Task: estimate the PET-OMat-S (machine-learned potential) result for CaCuGeSe₃ (#174).
Answer: elastic constant C11 89.46 GPa, elastic constant C12 53.23 GPa, elastic constant C13 17.61 GPa, elastic constant C33 97.52 GPa and elastic constant C44 -5.03 GPa